DFT results

Q: What does r2SCAN give for ErNi4Ag (F-43m)?
A: The highest spin moment of any atom is 2.856 μB.

Task: estimate the PBE+D3(BJ) result for SeTe3W2 (P3m1, trigonal).
Answer: lowest zone-centre optic mode frequency (negative when imaginary) 28.34 cm^-1

Task: estimate the PBEsol result for the titanium aluminum carbide Ti3AlC (Pm-3m, cubic).
Answer: length of lattice vector a 4.143 Å, density 4.265 g/cm^3 and average nearest-neighbor distance 2.243 Å
In the lab, Ti3AlC (Pm-3m) shows a = 4.15 Å (ordered fcc).

Q: What does PET-OMAD-S (machine-learned potential) give for the indium gallium phosphide In2GaP3 (P3m1, trigonal)?
A: The mean atomic volume is 23.6 A^3/atom.

Q: What does r2SCAN+D4 give for trigonal tellurium?
A: The lowest zone-centre optic mode frequency (negative when imaginary) is 86.39 cm^-1.

Task: estimate the PBE result for Sc2InAl2N5 (R-3m) (+4.5% shear strain between [11-20] and [1-100]).
Answer: E_strain 9.481 meV atom⁻¹ and shear stress τ 6.360 GPa

Q: What does PBEsol give for the indium gallium aluminum arsenide In2GaAlAs4 (Pmm2, orthorhombic) (with the lattice vectors of In2GaAlSb4) (remark: without LO-TO splitting)?
A: The maximum zone-center phonon frequency (no LO-TO splitting) is 256 cm^-1.

Q: What does revPBE give for the tin aluminum tantalum oxide Sn2AlTaO6 (P4/mmm, tetragonal)?
A: The computed band gap is 1.31 eV.